Simulation summary

formula; symmetry; case; theory; remark; formation enthalpy [eV/atom]; experiment
As₄S₃; #166; -; rev-vdW-DF2; -; -0.1; -
CuHf₆SeTe; #174; -; HSE; -; -0.5; -
Li₂RaSe₄Si; #121; -; HSE; -; -1.3; -
AgAu₃; #25; -; r²SCAN; -; 0.0; -
BiTiZr; #129; -; r²SCAN; -; -0.2; -
Co5Ga6; Immm; -; r²SCAN; -; -0.2; -
KLaSn2O6; I-42m; -; r²SCAN; -; -2.4; -
Sr2RhAl; R3m; -; DFT-LDA; -; -0.4; -
Cd₂SrTe₄Y; #74; ordered Imma structure with 46% unlike-atom pairs; HSE; doubtful: it includes the strain energy of another functional's geometry; -1.0; -
CaLa₂MnO₆; #148; -; optPBE-vdW; -; -3.1; -
Cd₂Se₂TeZn; #119; -; SevenNet-0 (machine-learned potential); -; -0.6; -
O₆Te₂Zr; #164; -; SevenNet-l3i5+D3(BJ) (machine-learned potential); -; -1.8; -
AsOF; P21; started as P1; SevenNet-0+D3(BJ) (machine-learned potential); -; -1.6; -
FeCo4Zn2Sn; P4/mmm; -; HSE; doubtful: it includes the strain energy of another functional's geometry; 0.0; -
SSe₃TiZr; #6; -; TM; doubtful: it includes the strain energy of another functional's geometry; -1.3; -
InNV₃; #63; -; r²SCAN; -; -0.5; -
Ca2TaPt4Si3; P-4m2; -; MS-B86bl; -; -0.8; -
C₃Ge₁₃; #160; -; WC; doubtful: it includes the strain energy of another functional's geometry; 0.5; -
AlF₆K₃; #87; -; GGA-PBEsol; -; -3.2; AlF6K3 (I41/a): formation enthalpy = -3326.3 kJ/mol (298 K)
Hf₃S₇SeSn; #156; -; DFT-LDA; doubtful: it includes the strain energy of another functional's geometry; -1.4; -
Ag₂Cu₃PdSn₂; #6; -; PET-OMat-S (machine-learned potential); -; -0.1; -
VTaSiC3; P3m1; -; BLYP; doubtful: it includes the strain energy of another functional's geometry; -0.1; -
Zr3MoSe2Te6; P2/m; -; mBEEF; doubtful: it includes the strain energy of another functional's geometry; -0.8; -
Al₂C₃MgNb₆; #8; ordered Cm structure with 33% unlike-atom pairs; r²SCAN; -; -0.5; -